Computed values

When a neutral vacancy on the palladium sublattice (V_{Pd}) (site 5 of 5) in ordered Zr0.5Ti0.5Pd7 (P4/mmm) (32-atom supercell) is calculated with r2SCAN+SOC, the density of states within about 0.4 eV of the Fermi level is 0.850 states/eV per atom.
We ran r²SCAN on nitrogen-site selenium (Se_{N}) in ZnHf4N2S (P-6m2) (1/8 substitution) and found that its lattice constant a is 3.328 Å, its lattice constant c is 12.90 Å, its mean distance from the doped site to its 6 nearest neighbours is 2.519 Å and its change in volume per atom is 3.969 %.
When BiAg2LiRb3Sb (Pm) is calculated with BEEF-vdW (remark: doubtful: it includes the strain energy of another functional's geometry), the energy of mixing from Rb3LiAg2Bi2 and Rb3LiAg2Sb2 in the Pm structure is -0.276 meV/atom.
We ran r²SCAN on a neutral Se vacancy in Pd2SeS3 (P21) (24-atom cell) and found that its mean outward shift of the defect site's first shell of neighbours is -0.157 Å and its largest shift of a host atom is 0.457 Å.
We ran HSE06 on Ga3AlAs2Sb2 (P1) and found that its calculated gap between filled and empty levels is 0.092 eV.
We ran WC on the (110) face of CrMnCoSi (chromium manganese cobalt silicide) (F-43m) (4.0 Å thick) (remark: doubtful: it includes the strain energy of another functional's geometry) and found that its surface energy is 3.14 J/m2.
We ran HSE06 on a neutral titanium-on-silicon antisite defect (Ti_{Si}) (next to 4 Si, 2 Ta and 2 Ti) in ordered Zr0.5Ti0.5TaSi4 (Amm2) (36-atom supercell) and found that its density of states within about 0.4 eV of the Fermi level is 0.328 states/eV per atom.
We ran BEEF-vdW on a (311)-oriented fcc Pt surface (4.7 Å thick) and found that its calculated band gap is 0.00 eV. When bulk Pt (Fm-3m) is measured, the band gap is 0 eV (a metal, no gap).
When a neutral Ir vacancy in La8Ir3RhAu3 (R-3m) (30-atom cell) is calculated with MS0, the density of states within about 0.4 eV of the Fermi level is 0.674 states/eV per atom.
We ran r2SCANh on indium-site cobalt (Co_{In}) in corundum-type In2S3 (1/12 substitution) and found that its calculated widest gap near the Fermi level is 1.841 eV and its calculated gap between filled and empty levels is 1.841 eV. When undoped In2S3 (β, I41/amd) is measured, the band gap is 2.0 eV.
We ran r²SCAN on the (010) face of VNi2Ge (vanadium nickel germanide) (P2_1/m) (3.8 Å thick) and found that its surface energy is 1.78 J/m2.
When the Ta-Ti-Nb compound Ta4TiNb4 (Fmmm) is calculated with r2SCAN+D3(BJ), the volume is 17.6 Å³/atom.
When the (010) surface of La2AgCu (Pmn21) (7.5 Å film) is calculated with HSE12, the work function is 2.35 eV.
When a neutral S-on-Br antisite in NaSO2Br (P21/m) (30-atom cell) is calculated with DD-r2SCANH (remark: doubtful), the calculated widest gap near the Fermi level is 3.114 eV.
We ran r²SCAN on the (110) face of Nb2WCrC2 (niobium tungsten chromium carbide) (P4mm) (6.7 Å thick) and found that its density of states within about 0.2 eV of the Fermi level is 0.545 states/eV per atom.
When a (100)-oriented NbTi2C2N surface (I4mm) (9.2 Å thick) is calculated with HSE06 (remark: doubtful: it includes the strain energy of another functional's geometry), the surface energy is 3.35 J/m2.